Computed values

PBEsol gives hexagonal Fe2Co (11-20) (space group No. 187) (7.3 Å film) (remark: doubtful: the cells may differ in a second way, such as a distortion that only some of them made, so their differences needn't come from the stated change) a surface formation energy of 3.28 J/m².

r²SCAN gives rhombohedral VCo2Ni (0001) (space group No. 166) (17.9 Å film) (remark: doubtful) a net magnetic moment μ of 0.27 μB per atom.

PET-OMat-S (machine-learned potential) predicts that orthorhombic CrCuMn2O4F4 (space group No. 71) (remark: doubtful: it includes the strain energy of another functional's geometry) has an alloy formation enthalpy from the Cmmm parent compounds CuMnO2F2 and CrMnO2F2 of 18.33 meV/atom.

r2SCAN-L predicts that triclinic Y4HfZr2O12 (space group No. 2) has a calculated band gap of 4.47 eV.

N12 predicts that the (101) surface of Fe4CoGa (space group P4/mmm) (10.8 Å film) has a work function φ of 3.80 eV.

N12 predicts that a neutral P antisite on the N site (site 4 of 5) in monoclinic InAl5N5P (space group No. 8) (36-atom cell, from the pure elements) (remark: doubtful: it includes the strain energy of another functional's geometry) has a formation energy of 2.33 eV.

PET-OMat-S (machine-learned potential) gives orthorhombic ScSbTe3 (010) (space group No. 62) (8.4 Å film) a surface formation energy of 0.29 J/m².

MACE-MPA-0 (machine-learned potential) predicts that trigonal Y2CN2O2 (11-20) (space group No. 164) (9.2 Å film) has a surface formation energy of 1.01 J/m².

LDA predicts that cubic Mg2NiAg (110) (space group No. 225) (8.9 Å film) has a work function φ of 4.15 eV.

LDA gives an atomically thin sheet of monoclinic ordered GaSe0.5S0.5 (space group No. 6) (2 layers) a CBM effective mass of 0.17 m0.

PET-OMat-S (machine-learned potential) gives Ca2Cu8SbAs3 (space group Amm2) a compression modulus of 85 GPa.

r2SCAN+rVV10 predicts that orthorhombic Ta6Cr5Mn (001) (space group No. 71) (6.5 Å film) (remark: doubtful) has an electron spin polarization in an energy window around EF of -43.12 %.